Calculated properties

bixbyite Sc2O3, defect pair of a F dopant on an O site and a F dopant on an O site, charge state 0 by r²SCAN (remark: such values missed their lab check, which had only other elements) -> initial-state Sc 2p binding-energy shift from the perfect crystal (one atom 1.5 Å from the defect's centre) -0.09 eV, initial-state Sc 2p binding-energy shift from the perfect crystal (one atom 2.5 Å from the defect's centre) 0.29 eV, initial-state Sc 2p binding-energy shift from the perfect crystal (one atom 2.6 Å from the defect's centre) -0.28 eV, initial-state Sc 2p binding-energy shift from the perfect crystal (one atom 3.0 Å from the defect's centre) 0.27 eV, initial-state Sc 2p binding-energy shift from the perfect crystal (one atom 3.1 Å from the defect's centre) -0.29 eV, initial-state Sc 2p binding-energy shift from the perfect crystal (one atom 3.7 Å from the defect's centre) 0.08 eV